1. Ca3C3Se (P-6m2, #187): r2SCAN meta-GGA u_rms of Ca along c at 298 K 0.115 angstrom, rms displacement of Ca perpendicular to c at 298 K 0.103 angstrom, u_rms of C along c at 298 K 0.101 angstrom, rms displacement of C perpendicular to c at 298 K 0.110 angstrom, u_rms of Se along c at 298 K 0.093 angstrom, rms displacement of Se perpendicular to c at 298 K 0.093 angstrom
2. C2H6MnO6P2 (P-1, #2): r2SCAN+rVV10 r.m.s. amplitude of vibration of carbon parallel to the a axis at 298 K 0.109 angstrom, u_rms(C) along b at 298 K 0.132 angstrom, u_rms of C along c at 298 K 0.096 angstrom, r.m.s. amplitude of vibration of phosphorus parallel to the a axis at 298 K 0.087 angstrom, u_rms(P) along b at 298 K 0.091 angstrom, u_rms of P along c at 298 K 0.088 angstrom
3. Ga7InO12 (P-1, #2): r2SCAN meta-GGA r.m.s. amplitude of vibration of oxygen parallel to the a axis at 298 K 0.075 angstrom, u_rms(O) along b at 298 K 0.075 angstrom, u_rms of O along c at 298 K 0.073 angstrom
4. NdSBr (P21/c): r2SCAN+rVV10 r.m.s. amplitude of vibration of neodymium parallel to the a axis at 298 K 0.098 angstrom, u_rms(Nd) along b at 298 K 0.087 angstrom, u_rms of Nd along c at 298 K 0.097 angstrom, r.m.s. amplitude of vibration of sulfur parallel to the a axis at 298 K 0.114 angstrom, u_rms(S) along b at 298 K 0.088 angstrom, u_rms of S along c at 298 K 0.093 angstrom
5. InKP2O7 (P2_1/c, #14): r2SCAN meta-GGA r.m.s. amplitude of vibration of potassium parallel to the a axis at 298 K 0.148 angstrom, u_rms(K) along b at 298 K 0.173 angstrom, u_rms of K along c at 298 K 0.139 angstrom, r.m.s. amplitude of vibration of indium parallel to the a axis at 298 K 0.080 angstrom, u_rms(In) along b at 298 K 0.071 angstrom, u_rms of In along c at 298 K 0.086 angstrom
6. NiMnTeO6 (P42nm): r2SCAN+U u_rms of Ni along c at 298 K 0.052 angstrom, rms displacement of Ni perpendicular to c at 298 K 0.061 angstrom, u_rms of Mn along c at 298 K 0.048 angstrom, rms displacement of Mn perpendicular to c at 298 K 0.053 angstrom, u_rms of Te along c at 298 K 0.045 angstrom, rms displacement of Te perpendicular to c at 298 K 0.049 angstrom
7. rhombohedral YOF (R-3m, #166): r2SCAN meta-GGA u_rms of Y along c at 298 K 0.064 angstrom, rms displacement of Y perpendicular to c at 298 K 0.063 angstrom, u_rms of O along c at 298 K 0.076 angstrom, rms displacement of O perpendicular to c at 298 K 0.073 angstrom, u_rms of F along c at 298 K 0.085 angstrom, rms displacement of F perpendicular to c at 298 K 0.090 angstrom
8. PdTl2Rb2O6 (C2/m, #12): r2SCAN meta-GGA r.m.s. amplitude of vibration of rubidium parallel to the a axis at 298 K 0.134 angstrom, u_rms(Rb) along b at 298 K 0.144 angstrom, u_rms of Rb along c at 298 K 0.109 angstrom, r.m.s. amplitude of vibration of thallium parallel to the a axis at 298 K 0.072 angstrom, u_rms(Tl) along b at 298 K 0.071 angstrom, u_rms of Tl along c at 298 K 0.103 angstrom
9. MnS2 (P-3m1, #164): r2SCAN+rVV10 u_rms of Mn along c at 298 K 0.100 angstrom, rms displacement of Mn perpendicular to c at 298 K 0.078 angstrom, u_rms of S along c at 298 K 0.098 angstrom, rms displacement of S perpendicular to c at 298 K 0.084 angstrom
10. HfAsO4F (C2/m, #12): r2SCAN meta-GGA r.m.s. amplitude of vibration of hafnium parallel to the a axis at 298 K 0.062 angstrom, u_rms(Hf) along b at 298 K 0.059 angstrom, u_rms of Hf along c at 298 K 0.067 angstrom, r.m.s. amplitude of vibration of arsenic parallel to the a axis at 298 K 0.060 angstrom, u_rms(As) along b at 298 K 0.066 angstrom, u_rms of As along c at 298 K 0.057 angstrom
11. Tl2Mn(SO4)2·6H2O (P2_1/c, #14): r2SCAN+U+rVV10 r.m.s. amplitude of vibration of hydrogen parallel to the a axis at 298 K 0.201 angstrom, u_rms(H) along b at 298 K 0.206 angstrom, u_rms of H along c at 298 K 0.199 angstrom, r.m.s. amplitude of vibration of sulfur parallel to the a axis at 298 K 0.152 angstrom, u_rms(S) along b at 298 K 0.141 angstrom, u_rms of S along c at 298 K 0.134 angstrom
12. Ni4Zr3Sb2As2 (I-42m, #121): r2SCAN meta-GGA u_rms of As along c at 298 K 0.064 angstrom, rms displacement of As perpendicular to c at 298 K 0.079 angstrom